{"formula": "elementary step Al(CH3)2Cl(ads) + ZrCl4(ads) → Al(CH3)2Cl2(ads) + ZrCl3(ads) on Al-terminated D0_23 ZrAl3(110)", "xc": "harmonic transition-state theory on rev-vdW-DF2", "remark": "this method missed its lab check on barriers; the saddle is only one stage's, and another may be higher; DFT didn't follow the whole path", "base-10 logarithm of the per-site forward rate constant in s⁻¹ at 200 °C and unit coverages": 0.1, "base-10 logarithm of the per-site forward rate constant in s⁻¹ at 300 °C and unit coverages": 2.5, "base-10 logarithm of the per-site forward rate constant in s⁻¹ at 400 °C and unit coverages": 4.2, "log10 of the reverse rate coefficient in s⁻¹ per surface site at 300 °C, for unit coverages of the reacting species": 8.7}
{"formula": "W(CH2)(CH3)5* dissociation into W(CH3)5* and CH2* on W(110)", "xc": "harmonic transition-state theory on rev-vdW-DF2", "remark": "this method missed its lab check on barriers", "lg(k_fwd/s⁻¹) at 200 °C": 12.3, "lg(k_fwd/s⁻¹) at 300 °C": 12.4, "lg(k_fwd/s⁻¹) at 400 °C": 12.5}
{"formula": "reaction NiCl2* + H* → NiCl* + HCl* on Ni-terminated δ-Ni2Si(100) (axes b < a < c) precovered with 11.5 H per nm²", "case": "surface cell area 1.05 nm²", "xc": "harmonic transition-state theory on r2SCAN+rVV10//rev-vdW-DF2", "remark": "the same calculation in rev-vdW-DF2 missed its lab check on clean surfaces' barriers; the layer rearranges into a higher form than its reference, and a lower one may exist; the path's real top is probably higher; only an estimate, as no saddle converged", "base-10 logarithm of the per-site forward rate constant in s⁻¹ at 200 °C and unit coverages": 6.5, "base-10 logarithm of the per-site forward rate constant in s⁻¹ at 300 °C and unit coverages": 7.7, "base-10 logarithm of the per-site forward rate constant in s⁻¹ at 400 °C and unit coverages": 8.5}
{"formula": "ligand dissociation step Al(CH3CH(CH2)CH3)(CH2CHCH2)_ads → Al(CH2CHCH2)_ads + CH3CH(CH2)CH3_ads on the Al-terminated NiAl(100) slab", "xc": "harmonic transition-state theory on optB88-vdW//rev-vdW-DF2", "remark": "the same calculation in rev-vdW-DF2 missed its lab check on barriers", "lg(k_fwd/s⁻¹) at 200 °C": 1.7, "lg(k_fwd/s⁻¹) at 300 °C": 3.5, "lg(k_fwd/s⁻¹) at 400 °C": 4.8, "log10 of the reverse rate coefficient in s⁻¹ per surface site at 300 °C, for unit coverages of the reacting species": 1.7}
{"formula": "cyclo[CCH(O)CH2CH2CCHCH2CH2]* → cyclo[CCH(O)CH2CH2CCHCHCH2]* + H* on Rh(100)", "xc": "harmonic transition-state theory on RPBE//rev-vdW-DF2", "remark": "the path may rise further; only an estimate, as no saddle converged", "lg(k_fwd/s⁻¹) at 200 °C": 9.8, "lg(k_fwd/s⁻¹) at 300 °C": 10.3, "lg(k_fwd/s⁻¹) at 400 °C": 10.7, "log10 of the reverse rate coefficient in s⁻¹ per surface site at 300 °C, for unit coverages of the reacting species": 5.2}
{"formula": "the reaction Al(CH3)3* → Al(CH3)2* + CH3* on Ru(10-15) precovered with 2.4 Me-amd per nm²", "case": "1.69 nm² cell, Me-amd: N,N'-dimethylacetamidinate", "xc": "harmonic transition-state theory on rev-vdW-DF2", "remark": "this method missed its lab check on clean surfaces' barriers; an adsorbed state may be short-lived; it may split as it lands; the barrier may be far too high, as the path may not begin at the reactant's lowest pose; may be too fast, as any rise to the separated fragments isn't counted", "lg(k_fwd/s⁻¹) at 200 °C": 7.5, "lg(k_fwd/s⁻¹) at 300 °C": 8.5, "lg(k_fwd/s⁻¹) at 400 °C": 9.1}
{"formula": "conversion of adsorbed MoI4 and adsorbed SiCl3 into adsorbed MoI3 and adsorbed SiCl3I on Si-terminated Mo5Si3(110)", "xc": "harmonic transition-state theory on RPBE//rev-vdW-DF2", "remark": "only an estimate, as no saddle converged", "base-10 logarithm of the per-site forward rate constant in s⁻¹ at 200 °C and unit coverages": -13.1, "base-10 logarithm of the per-site forward rate constant in s⁻¹ at 300 °C and unit coverages": -8.2, "base-10 logarithm of the per-site forward rate constant in s⁻¹ at 400 °C and unit coverages": -4.8, "log10 of the reverse rate coefficient in s⁻¹ per surface site at 300 °C, for unit coverages of the reacting species": -14.1}
{"formula": "the reaction Si2H6* → 2 SiH3* on Mo(321) precovered with 6.3 Br per nm²", "case": "1.11 nm² cell", "xc": "harmonic transition-state theory on rev-vdW-DF2", "remark": "this method missed its lab check on clean surfaces' barriers; an adsorbed state may be short-lived; it may split as it lands; the barrier may be far too high, as the path may not begin at the reactant's lowest pose; the layer rearranges into a higher form than its reference, and a lower one may exist; only an estimate, as no saddle converged", "lg(k_fwd/s⁻¹) at 200 °C": 3.9, "lg(k_fwd/s⁻¹) at 300 °C": 5.5, "lg(k_fwd/s⁻¹) at 400 °C": 6.7}
{"formula": "elementary step CH3OH* → CH2OH* + H* on the Al/Cu-terminated θ-CuAl2(101) surface", "xc": "harmonic transition-state theory on optB88-vdW//rev-vdW-DF2", "remark": "the same calculation in rev-vdW-DF2 missed its lab check on barriers", "lg(k_fwd/s⁻¹) at 200 °C": -5.7, "lg(k_fwd/s⁻¹) at 300 °C": -2.5, "lg(k_fwd/s⁻¹) at 400 °C": -0.3, "log10 of the reverse rate coefficient in s⁻¹ per surface site at 300 °C, for unit coverages of the reacting species": -0.3, "log10 of the reactive uptake coefficient per gas-surface collision at T = 300 °C": -12.5}
{"formula": "the reaction Ir(acac)(CO)2* → Ir(acac)(CO)* + CO* on Ir(111) precovered with 5.6 CO per nm²", "case": "1.61 nm² cell, acac: acetylacetonate", "xc": "harmonic transition-state theory on RPBE//rev-vdW-DF2", "remark": "may be too fast, as any rise to the separated fragments isn't counted; the reactant is unbound in this method, so this means little", "lg(k_fwd/s⁻¹) at 200 °C": 7.3, "lg(k_fwd/s⁻¹) at 300 °C": 8.4, "lg(k_fwd/s⁻¹) at 400 °C": 9.2}
{"formula": "Br loss from MoBr4* to give MoBr3* and Br* on the Si-terminated (110) facet of Mo3Si already carrying 8.9 Si adatoms per nm²", "case": "surface cell area 1.35 nm²", "xc": "harmonic transition-state theory on rev-vdW-DF2", "remark": "this method missed its lab check on clean surfaces' barriers; an adsorbed state may be short-lived; the saddle has no imaginary mode on a rigid slab; may be too fast, as any rise to the separated fragments isn't counted", "lg(k_fwd/s⁻¹) at 200 °C": 12.2, "lg(k_fwd/s⁻¹) at 300 °C": 12.2, "lg(k_fwd/s⁻¹) at 400 °C": 12.2}
{"formula": "the reaction TiCpCl3* → TiCl3* + (Cp)* on Si-terminated C54-TiSi2(111) precovered with 8.8 Si per nm²", "case": "1.36 nm² cell", "xc": "harmonic transition-state theory on r2SCAN+rVV10//rev-vdW-DF2", "remark": "the same calculation in rev-vdW-DF2 missed its lab check on clean surfaces' barriers; may be too fast, as any rise to the separated fragments isn't counted", "lg(k_fwd/s⁻¹) at 200 °C": -3.6, "lg(k_fwd/s⁻¹) at 300 °C": -0.8, "lg(k_fwd/s⁻¹) at 400 °C": 1.1, "log10 of the reactive uptake coefficient per gas-surface collision at T = 300 °C": -13.3}